Compound & Symmetry & System & Functional & E$_{vac}$ − E$_{F}$ [eV] \\
\hline
Zr3SiN & Cmcm & (100) surface, 3.4 Å film & MGGAC & 3.33 \\
Ga$_{6}$Co$_{5}$Fe & Immm, no. 71 & (001) face, 6.0-Å-thick slab & PBEsol & 4.90 \\
GaRuMg & - & film, in (100) orientation,, about 10 Å thick, orientation given in the ordered crystal's axes, with indium in place of the outermost gallium & HSE06 & 4.11 \\
Zr$_{8}$NO$_{2}$ & P$\bar{3}$m1, no. 164 & (10$\bar{1}$0) face, 11.7-Å-thick slab & PBEsol & 3.18 \\